DFT results

At the PBEsol level, GeNb3O6 (space group P6_322, no. 182) (+0.8% equibiaxial strain in (0001)) shows a V/N of 13.2 Å³ per atom.
At the PBEsol level, Mg5S2Te4Zn (space group P3m1, no. 156) (remark: doubtful) shows a V/N of 28.6 Å³ per atom.
At the MACE-MPA-0 (machine-learned potential) level, Fe8Ni3Pd2Rh3 (space group Amm2, no. 38) shows a bulk modulus K of 167 GPa.
According to r²SCAN, Co2In3Ni2 (space group R3m, no. 160) has a D(E) averaged from about 0.2 eV below to about 0.2 eV above E_F of 0.707 states/eV per atom, a near-E_F spin polarization of -47.05 % and a largest on-site spin moment of 1.948 Bohr magnetons.
According to PET-OMat-S (machine-learned potential), Al2Hf2Ir2MnNi (space group P-4m2, no. 115) has a shear modulus (VRH average) of 72.07 GPa, a Young's modulus (Voigt–Reuss–Hill average) of 191.1 GPa, a C11 of 287.7 GPa, a C12 of 118.3 GPa, a C13 of 143.6 GPa and a C33 of 260.8 GPa.
According to evGW@r2SCAN, LiBa4TaNb2O12 (space group I4/mmm) (on the lattice of LiSr4TaNb2O12) has a theoretical band-gap energy of 4.60 eV.
According to PBEsol, wurtzite-derived zinc silicon nitride has an electron band mass of 0.33 m_e.
According to HSE06+D3(BJ), Se2TeZr (space group Pm, no. 6) (in the unit cell of ZrTeS2) has a theoretical band-gap energy of 0.00 eV.